Calculated properties

Y3Pd12In (P4/mmm), substitutional tantalum impurity at the yttrium site (site 2 of 2), sublattice concentration 1/6 by MACE-MPA-0 (machine-learned potential) → substitution energy 1.2 eV
CaAl4 (I4/mmm), substitutional lanthanum impurity at the calcium site, sublattice concentration 1/9 by rVV10 (remark: doubtful: it includes the strain energy of another functional's geometry) → substitution energy -0.7 eV
nickel cobalt sulfide (I4_1/amd), substitutional indium impurity at the nickel site, sublattice concentration 1/4 by r2SCAN meta-GGA → substitution energy 0.3 eV
tritin tetroxide (P2_1/c), substitutional bromine impurity at the oxygen site (site 1 of 2), sublattice concentration 1/16 by mBEEF (remark: doubtful: it includes the strain energy of another functional's geometry) → substitution energy 4.5 eV
FeSi-type ruthenium monosilicide (P2_13), substitutional niobium impurity at the ruthenium site, sublattice concentration 1/16 by optB88-vdW (remark: doubtful: it includes the strain energy of another functional's geometry) → substitution energy 0.8 eV
gallium antimonide, substitutional beryllium impurity at the gallium site, sublattice concentration 1/16 by DFT (PBEsol) (remark: doubtful) → substitution energy 0.4 eV
Ti2Pd3Ag (P4mm), substitutional zinc impurity at the silver site, sublattice concentration 1/4 by DFT-LDA (remark: doubtful: it includes the strain energy of another functional's geometry) → substitution energy -0.7 eV
TaPtSe2Te2 (P-3m1), substitutional arsenic impurity at the selenium site, sublattice concentration 1/8 by HSE06 hybrid DFT (remark: doubtful: it includes the strain energy of another functional's geometry) → substitution energy 0.5 eV